Calculated properties

| crystal | space group | case | method | remark | result |
|---|---|---|---|---|---|
| bixbyite yttrium sesquioxide | - | oxygen-vacancy-assisted migration of oxygen-site chlorine, path: the lowest for long-range travel, charge +1 | r2SCAN | a change of spin could lower the barrier; a rival form or path lies close; not checked against measurements | lowest principal value of the saddle's elastic dipole less the ground state's orientation average (positive if it expands the crystal) -7.5 eV; middle principal value of the saddle's elastic dipole less the ground state's orientation average (positive if it expands the crystal) 0.0 eV; highest principal value of the saddle's elastic dipole less the ground state's orientation average (positive if it expands the crystal) 11.6 eV |
| amorphous indium gallium zinc oxide with an atomic ratio of In:Ga:Zn = 4:1:1 | - | O atom (bonded to 3 In; 3.65 Å from the defect) at an O vacancy (charge +2; the missing O was bonded to 4 In; nearest metals In at 2.0 Å, In at 2.6 Å, In at 2.6 Å, In at 2.7 Å and In at 3.6 Å) | r2SCAN | not checked against measurements; a learned potential made the glass; includes a lasting rearrangement of the glass; without the cell's charged background, about 0.2 eV higher per unit of positive charge; with the core hole its sign may differ | initial-state O 1s binding-energy shift (relative to its element's mean in the defect-free film) -0.31 eV; initial-state O 1s binding-energy shift (relative to the same atom without the defect) -0.13 eV |
| TS for gas-phase activation of H2O by Mo(CH2CHCHCH2)2 via oxidative addition to form MoH(CH2CHCHCH2)2(OH) | - | on the triplet potential energy surface | ωB97X-D3(BJ) | - | magnitude of the imaginary frequency 522 cm-1; total Hirshfeld charge on the first reactant's atoms 0.14 e; net spin population on the first reactant's atoms 1.29 |
| elementary step SiI2N(CH3)2* → N(CH3)2* + SiI2* on Ti5Si3(0001) with mixed Si/Ti termination | - | - | RPBE//rev-vdW-DF2 | the program warned about an electronic state | activation barrier from the adsorbed reactant 1.19 eV |
| gas-phase adduct of SiCl3OH with H2O preceding protonolysis to SiCl2(OH)2 and HCl | - | singlet state | PBE0-D3(BJ)//ωB97X-D3(BJ) | not checked against measurements | enthalpy at 298 K relative to the separated reactants -31.4 kJ/mol |
| V_O–F pair near the Al2O3/Al0.25Ga0.75N(0001) heterointerface | - | 1.1 Å into amorphous Al2O3 from interface 2 (N face, (000-1), of Al0.25Ga0.75N) | HSE06 | one site in one model; the defect moves or rebonds away from this site; not checked against measurements | passivation reaction energy (negative if exothermic) exchanging atoms with F2 molecules (Fermi level at mid-gap of Al0.25Ga0.75N) -5.96 eV; passivation reaction energy (negative if exothermic) from HF, releasing 1/2 H2 (Fermi level at mid-gap of Al0.25Ga0.75N) -3.05 eV |
| β-trisilicon tetranitride | P6_3/m, No. 176 | substitutional germanium on the silicon site complexed with substitutional carbon on the silicon site (Ge(Si)–C(Si)), total magnetic moment 1 μB for q = -1 and 0 μB for q = -2 | HSE06 | from an extrapolated curve; such barriers missed their lab check, and real ones can be far lower | classical capture barrier from the configuration-coordinate curves (hole capture at charge -2) 1.41 eV |
| a-InZnO (In:Zn = 1:2) | - | O atom (bonded to 3 In and 1 Zn at 1.92 to 2.48 Å), undefected host, quenched structure no. 5 | HSE06 on r2SCAN geometries | such values missed their lab check; a learned potential made the glass | quadrupole coupling C_Q of ¹⁷O -2.02 MHz |